Computed values

A surface Ti atom (bonded to 5 N, and to Zn of the adsorbate; 0.1 Å below the adsorbate-free surface's top heavy atom) beside the adsorbed product of the step ZnEt* → Zn* + Et* (earlier: ZnEt2 dissociates at its bond to Et) on clean TiN(100) (adsorbate coverage of 0.86 per nm²) was studied in PBEsol ΔSCF on r²SCAN+rVV10 geometries (remark: its lab check passed, but had no case like this; the product may have lower forms), where its EB(Ti 2p3/2) − EB(substrate Ti 2p3/2) equals 0.02 eV.